Computed values

crystal & space group & system & theory & result \\
\hline
Mo₂RuVO₁₀ & P4, tetragonal & neutral Va(O) (next to 1 V), 28-atom cell & OFR2 & density of electronic states g(E) within roughly 0.4 eV on either side of the Fermi level 0.218 states/eV per atom; max. atomic spin moment m_s 1.642 μB \\
TaZrHfSe₆ & P3m1, trigonal & Te(Se) (site 2 of 6), 1 in 24 & LDA & density of electronic states g(E) within roughly 0.4 eV on either side of the Fermi level 0.322 states/eV per atom \\